Q: What does hybrid DFT (HSE06) give for a (101) film of AuCu8 (about 10 Å thick ({311} on the underlying cubic axes), with Mn for the outermost Cu)?
A: The density of states within about 0.2 eV of the Fermi level is 0.260 states/eV per atom, the spin polarisation near the Fermi level is -14.80 % and the largest spin moment on one atom is 4.372 μB.